First-principles data

At the r2SCAN level, barium aluminum silicide (Ba2Al3Si2) [No. 12] shows an elastic stiffness constant C44 of 18.5 GPa, an elastic stiffness constant C55 of 24.7 GPa, an elastic stiffness constant C66 of 42.7 GPa, an elastic stiffness constant C15 of -9.4 GPa, an elastic stiffness constant C25 of 1.5 GPa and an elastic stiffness constant C35 of -9.8 GPa.
At the r2SCAN level, lanthanum rhodium iridium nitride (La6Rh2IrN) [No. 146] shows a formation energy of -0.77 eV per atom.
According to r2SCAN, Sc2NiRhIn4 intermetallic [No. 38] has an ε2^inter(0.5 eV) of 54, an ε2^inter(0.75 eV) of 38, an ε2^inter(1 eV) of 30, an ε2^inter(1.25 eV) of 26, an ε2^inter(1.5 eV) of 22 and an ε2^inter(2 eV) of 17.
According to r2SCAN+rVV10, Rb3Pr3P4S16 [P-1] has a conduction-band effective mass of 5.20 m_e.
At the r2SCAN level, La2Y3In intermetallic [No. 65] shows an Y–In nearest-neighbor distance of 3.19 Å and a La–Y nearest-neighbor distance of 3.48 Å.
At the r2SCAN level, Y3Sc3CoIn2 [P-62m] shows a ρλ figure of merit along the worst transport axis of 44.2 ×10⁻¹⁶ Ω m² and a spin polarization of the current of 8 %.
According to r2SCAN+rVV10, rubidium yttrium zirconium sulfide (Rb2Y2ZrS6) [No. 12] has a principal component of the electric field gradient at the rubidium site of -5.99 ×10²¹ V/m², a Rb quadrupolar asymmetry parameter ηQ of 0.12, a Rb quadrupolar coupling constant CQ (absolute value) of 19.3 MHz, a highest Rb NQR frequency of 9.69 MHz, a principal component of the electric field gradient at the yttrium site of 1.96 ×10²¹ V/m² and an Y quadrupolar asymmetry parameter ηQ of 0.13.
At the r2SCAN+U+rVV10 level, manganese tin fluoride (MnSnF4) [No. 5] (remark: elastically unstable) shows a ρ of 4.60 g/cm³.
According to r2SCAN+rVV10, C16H20MnN10O4S2 [P-1] has an electron effective mass along the b axis of 2.4 m_e, a conduction-band effective mass at 23° from [1−11] of 12 m_e and a conduction-band effective mass at 12° from [10−1] of 41 m_e.
According to r2SCAN, USbS [No. 129] has a number of 6d electrons per uranium atom in filled states of 2.2, a number of 5f electrons per uranium atom in filled states of 3.2, a centre of gravity of the occupied U 5f states with respect to the Fermi energy of -0.51 eV, a number of 5s electrons per antimony atom in filled states of 1.6, a centre of gravity of the occupied Sb 5s states with respect to the Fermi energy of -9.62 eV and a number of 5p electrons per antimony atom in filled states of 3.2.
At the r2SCAN+rVV10 level, yttrium tin bismuth nitride (Y4SnBiN) [No. 63] shows a ρλ figure of merit along the worst transport axis of 37.9 ×10⁻¹⁶ Ω m² and a spin polarization of the current of 36 %.
At the r2SCAN level, MgIrPtGa intermetallic [No. 216] shows a density of states at the Fermi energy including spin-orbit interaction of 0.34 per eV per atom.
At the r2SCAN+rVV10 level, yttrium iridium selenide (Y7IrSe5) [No. 36] shows an avg. Bader charge (Y) of 1.61 e, an avg. Bader charge (Ir) of -3.19 e and an avg. Bader charge (Se) of -1.62 e.
According to r2SCAN, HfRh2Zn intermetallic [No. 225] has a density of states at the Fermi energy including spin-orbit interaction of 0.14 per eV per atom and a cohesive energy including spin-orbit coupling of 5.41 eV per atom.
According to r2SCAN+rVV10, K2ReBr2Cl4 [No. 12] has a net magnetization of 0.00 μB/atom.
According to r2SCAN, ScZrAu6 intermetallic [No. 25] has an absorption cross section per unit volume of a small sphere in water from 400 to 700 nm of 18 μm²/μm³ and an absorption cross section per unit volume of a small sphere in water from 700 to 1350 nm of 6.0 μm²/μm³.